Q: What does DFT (PBE) give for Ni2 S1 Se1 (#187) (superlattice with a 1 + 1 repeat)?
A: The mean atomic volume is 14.5 Å^3/atom.

Task: estimate the EAM (force field) result for Co2 Cu1 Ni2 Pd1 (#156) (superlattice with a 1 + 1 repeat).
Answer: mean atomic volume 12.0 Å^3/atom